crystal; space group; case; method; remark; result
wurtzite BeO; P63mc; interstitial H, net spin 0 μB at charge +1 and 1 μB at charge 0, in a metastable form at charge +1; HISS; "one charge is never the lowest (negative U); such values missed their lab check"; "vertical excitation energy from the defect level to the CBM, initial charge state 0 8.70 eV; vertical luminescence energy for valence-band hole capture, initial defect charge 0 2.14 eV; vertical absorption energy for exciting a valence band electron to the defect at charge +1 10.82 eV"
beta-Ga2O3; C2/m; Ti on Ga's site next to a vacancy of O, on the Ga site with 6 O neighbours at a mean 2.00 Å and the O site with 4 Ga neighbours at a mean 2.01 Å, net spin 1 μB at charge +2 and 0 μB at charge +1, in a metastable form at charge +1; DD-r²SCAN; "one charge is never the lowest (negative U); it has rearranged away from the named sites; the pair isn't bound at some charges; such values missed their lab check"; vertical excitation energy from the defect level to the CBM, initial charge state +1 3.55 eV